DFT results

Task: estimate the r²SCAN+rVV10 result for La6Sb3P2Se (C2/m, No. 12).
Answer: density of states at the Fermi level with spin-orbit coupling 0.23 per eV per atom